formula & case & method & remark & result \\
\hline
non-crystalline InGaZnO$_{4}$ & In atom (bonded to 5 O; 2.24 Å from the defect) at an O vacancy (charge +2; the missing O was bonded to 1 In and 2 Zn; nearest metals In at 2.2 Å, Zn at 2.4 Å, Zn at 2.5 Å, Ga at 2.7 Å and Ga at 2.8 Å) & r²SCAN & not checked against measurements; a learned potential made the glass; without the cell's charged background, about 0.2 eV higher per unit of positive charge; with the core hole its sign may differ & initial-state In 1s core-level binding energy shift relative to the In average in the defect-free film 0.44 eV; defect-induced initial-state shift in the In 1s binding energy of the same atom 0.33 eV \\
HexSH adsorbed on amorphous SiO2 with 4.1 OH per nm² & coverage 0.69 per nm², intact & HSE06-D3//r²SCAN+rVV10 & the same calculation in r2SCAN+rVV10 missed its lab check; one small patch, and a learned potential made the glass; the surface is metastable, as it has a lower form & E$_{ads}$ (negative for stable adsorption) -1.17 eV \\
free-standing HfO$_{2}$ slab (parent phase: polar orthorhombic Pca21, orientation: (110), cation layers: 8) & c as the polar axis, biaxial strain of -1.5%, no adsorbates & r²SCAN+rVV10 & not checked against measurements & ECoN in cation layer 1 from the surface (mean of both sides) 5.3; ECoN in cation layer 2 from the surface (mean of both sides) 6.7; ECoN in cation layer 3 from the surface (mean of both sides) 6.9; ECoN in cation layer 4 from the surface (mean of both sides) 6.8 \\
reaction CH$_{3}$C(C)C(CH$_{3}$)CHO* + O* → CH$_{3}$C(C)C(CH$_{3}$)CO* + OH* on the Ru(10-15) surface & - & optB88-vdW//rev-vdW-DF2 & the same calculation in rev-vdW-DF2 missed its lab check & E$_{act}$ vs. separately adsorbed reactants 1.88 eV \\